Compound  Symmetry  Method  Result  experiment
lead chlorofluoride  F-43m  r²SCAN  clamped-ion dielectric permittivity ε(∞) 3.74; minimum optical vibrational frequency 22 cm^-1; highest optical phonon frequency for q → 0 including the nonanalytic term 240 cm^-1  -
yttrium fluoroselenide  Cmcm  r²SCAN  clamped-ion dielectric permittivity ε(∞) 5.18  -
lithium iodide  P6_3mc  r²SCAN  clamped-ion dielectric permittivity ε(∞) 3.02; frequency of the softest optical mode at the Brillouin-zone center 32 cm^-1; highest optical phonon frequency for q → 0 including the nonanalytic term 329 cm^-1; average frequency ω_avg of the polar lattice vibrations 257 cm^-1  LiI (phase not stated): electronic permittivity 3.8 (from n squared)
YBiSb2O8  C2  r²SCAN  clamped-ion dielectric permittivity ε(∞) 4.55; frequency of the softest optical mode at the Brillouin-zone center 103 cm^-1; highest optical phonon frequency for q → 0 including the nonanalytic term 733 cm^-1; average frequency ω_avg of the polar lattice vibrations 179 cm^-1  -
weberite-type Sm3NbO7  C222_1  r²SCAN  clamped-ion dielectric permittivity ε(∞) 4.49; frequency of the softest optical mode at the Brillouin-zone center 73 cm^-1; highest optical phonon frequency for q → 0 including the nonanalytic term 833 cm^-1; average frequency ω_avg of the polar lattice vibrations 141 cm^-1  -
Ba2ZrTiO6  P4mm  r²SCAN  clamped-ion dielectric permittivity ε(∞) 4.83; frequency of the softest optical mode at the Brillouin-zone center 90 cm^-1; highest optical phonon frequency for q → 0 including the nonanalytic term 756 cm^-1; average frequency ω_avg of the polar lattice vibrations 160 cm^-1  -
NbP3O10  P-1  r²SCAN  clamped-ion dielectric permittivity ε(∞) 2.62; frequency of the softest optical mode at the Brillouin-zone center 66 cm^-1; highest optical phonon frequency for q → 0 including the nonanalytic term 1388 cm^-1  -
Na3Cu3OTe2  P31m  r²SCAN  clamped-ion dielectric permittivity ε(∞) 7.56; minimum optical vibrational frequency 32 cm^-1; highest optical phonon frequency for q → 0 including the nonanalytic term 438 cm^-1; vibrational frequency of sodium moving in phase with its own copies 152 cm^-1  -
NaMgBO3  C2/m  r²SCAN  clamped-ion dielectric permittivity ε(∞) 2.28  -
TlLaTe2  R-3m  r²SCAN  clamped-ion dielectric permittivity ε(∞) 8.37  -
NaTl3Se4  Cccm  r²SCAN  clamped-ion dielectric permittivity ε(∞) 10.01  -
Nd4Ti4O9Se5  P4/mmm  r²SCAN  clamped-ion dielectric permittivity ε(∞) 7.42; minimum optical vibrational frequency -76 cm^-1; highest optical phonon frequency for q → 0 including the nonanalytic term 1016 cm^-1; maximum principal refractive index n_max 2.92; maximum principal value of the titanium Born effective charge tensor 9.70 e  -
Cs2SnS3  Cmcm  r²SCAN  clamped-ion dielectric permittivity ε(∞) 4.04  -
NaSrCoH6  F-43m  r²SCAN  clamped-ion dielectric permittivity ε(∞) 3.50; frequency of the softest optical mode at the Brillouin-zone center 155 cm^-1; highest optical phonon frequency for q → 0 including the nonanalytic term 1840 cm^-1  -
CsAuSe  Cmcm  r²SCAN  clamped-ion dielectric permittivity ε(∞) 4.28; frequency of the softest optical mode at the Brillouin-zone center 13 cm^-1; highest optical phonon frequency for q → 0 including the nonanalytic term 235 cm^-1; average frequency ω_avg of the polar lattice vibrations 47 cm^-1  -
Na2AlBS4  C2  r²SCAN  clamped-ion dielectric permittivity ε(∞) 4.28  -